Computed values

DFT-r2SCAN gives ordered Sr0.5Ca0.5RuO3 (I-42m, no. 121) (-2.4% biaxial strain in the (001) plane, other dimensions held) (remark: doubtful: the average over energy may be far from the value at the Fermi level itself, and can even change the other way) a density of states within about 0.2 eV of the Fermi level of 0.249 states/eV per atom.

DFT-PBE gives RuMoGeSi3 (P4mm, no. 99) a density of states within about 0.2 eV of the Fermi level of 0.460 states/eV per atom.